{"compound": "Sc5RuAl4 intermetallic", "space_group": "No. 123", "method": "DFT-r2SCAN", "formation energy [eV per atom]": -0.56}